First-principles data

Q: What does MS2 give for Hf2TiNb4N7 (Imm2, No. 44) (shear strain of +2.25% between the [100] and [001] directions)?
A: The density of states within about 0.4 eV of the Fermi energy is 0.403 states/eV per atom.

Task: estimate the PBEsol result for CaZr4O8 (R-3m) (on the lattice of CaTi4O8).
Answer: density of states within about 0.4 eV of the Fermi energy 0.264 states/eV per atom

Task: estimate the PBEsol result for Hf2Ti3VN6 (Cm, No. 8) (+0.5% [001] uniaxial strain).
Answer: density of states within about 0.4 eV of the Fermi energy 0.405 states/eV per atom, strain-induced change in total energy 0.315 meV atom⁻¹ and uniaxial stress σ (positive in tension) 2.127 GPa

Q: What does PBE give for Cu4Zn4AsP3 (P-43m, No. 215) ((001) in-plane biaxial strain of +3%, no out-of-plane cell relaxation)?
A: The density of states within about 0.4 eV of the Fermi energy is 0.104 states/eV per atom and the average in-plane stress (σxx + σyy)/2 (tensile > 0) is 4.674 GPa.

Q: What does GFN1-xTB (tight binding) give for NbSi6C7 (R3m) (+2% biaxial strain in the (0001) plane)?
A: The density of states within about 0.4 eV of the Fermi energy is 0.239 states/eV per atom.

Q: What does PBEsol give for CoRhAl2 (Imm2, No. 44) (remark: doubtful: the average over energy may be far from the value at the Fermi level itself, and can even change the other way)?
A: The density of states within about 0.4 eV of the Fermi energy is 0.391 states/eV per atom.

Q: What does PBE give for Mo2ZrN3 (P-3m1, No. 164)?
A: The density of states within about 0.4 eV of the Fermi energy is 0.550 states/eV per atom.

Task: estimate the PBE+D3(BJ) result for SnSiGe8C2 (Cm, No. 8) (ε_biax = -0.8% in the (010) plane).
Answer: density of states within about 0.4 eV of the Fermi energy 0.097 states/eV per atom

Q: What does GFN1-xTB (tight binding) give for Nb2WMoS8 (Pmm2, No. 25) (remark: doubtful: this method may have relaxed the cell to another structure than the given one)?
A: The density of states within about 0.4 eV of the Fermi energy is 0.561 states/eV per atom.

Task: estimate the rSCAN result for In2CO3 (P6_3/mcm, No. 193).
Answer: density of states within about 0.4 eV of the Fermi energy 0.075 states/eV per atom

Task: estimate the r2SCAN+rVV10 result for BaSr2Ge3O9 (P4/mmm, No. 123) (keeping the BaSr2Sn3O9 lattice).
Answer: density of states within about 0.4 eV of the Fermi energy 0.300 states/eV per atom

Task: estimate the LDA result for Mg2Nb (Fddd, No. 70).
Answer: density of states within about 0.4 eV of the Fermi energy 0.801 states/eV per atom

Task: estimate the MS2 result for PbSi2 (P3m1, No. 156).
Answer: density of states within about 0.4 eV of the Fermi energy 0.147 states/eV per atom

Task: estimate the PBE result for MoReS3Se (Pm) (+3% biaxial strain in the (001) plane).
Answer: density of states within about 0.4 eV of the Fermi energy 0.457 states/eV per atom

Q: What does LDA give for Hf3ReS4Se4 (P3m1) (at 4 GPa)?
A: The density of states within about 0.4 eV of the Fermi energy is 0.358 states/eV per atom and the largest local magnetic moment (spin contribution) is 0.002 μB.

Q: What does PBE+D3(BJ) give for ordered Ba0.5Sr0.5O10 (P422, No. 89)?
A: The density of states within about 0.4 eV of the Fermi energy is 0.589 states/eV per atom.

Q: What does PBEsol give for CaMg14Nb (P-6m2, No. 187) (ε_biax = -1.6% in the (0001) plane)?
A: The density of states within about 0.4 eV of the Fermi energy is 0.617 states/eV per atom, the strain-induced change in total energy is 3.586 meV atom⁻¹ and the average in-plane stress (σxx + σyy)/2 (tensile > 0) is -1.615 GPa.

Q: What does PBEsol give for W5Ge3 (P63/mcm) (+0.5% biaxial strain in the (10-10) plane)?
A: The density of states within about 0.4 eV of the Fermi energy is 0.694 states/eV per atom, the strain-induced change in total energy is 0.885 meV atom⁻¹ and the average in-plane stress (σxx + σyy)/2 (tensile > 0) is 1.812 GPa.

Task: estimate the PBE result for TaMo3As4 (Cmc21).
Answer: density of states within about 0.4 eV of the Fermi energy 0.610 states/eV per atom

Q: What does PBEsol give for NiFe (R-3m, No. 166)?
A: The density of states within about 0.4 eV of the Fermi energy is 1.095 states/eV per atom, the DOS spin polarization near EF is -36.86 % and the largest local magnetic moment (spin contribution) is 2.394 μB.
Measurements on Fe0.5Ni0.5 (alloy, Fm-3m) find an ordered moment of 2.6 μB (for Fe, neutron diffraction and magnetometry).

Task: estimate the PBE result for Ru2Ir3Si10 (I4/mmm, No. 139).
Answer: density of states within about 0.4 eV of the Fermi energy 0.482 states/eV per atom

Q: What does PBE+D3(BJ) give for WSnS4 (P-3m1, No. 164) (keeping the WReS4 lattice)?
A: The density of states within about 0.4 eV of the Fermi energy is 0.242 states/eV per atom.

Q: What does r2SCAN+rVV10 give for Mo2V2S7Se (Pm, No. 6) (under uniaxial strain of -3% in the [001] direction, other dimensions fixed)?
A: The density of states within about 0.4 eV of the Fermi energy is 0.190 states/eV per atom, the DOS spin polarization near EF is -43.12 % and the largest local magnetic moment (spin contribution) is 0.923 μB.

Q: What does TPSS give for CoCu (R-3m) (remark: doubtful: differences from other cells or methods may come from unequal k-meshes, smearings or other settings)?
A: The density of states within about 0.4 eV of the Fermi energy is 0.801 states/eV per atom and the DOS spin polarization near EF is -60.21 %.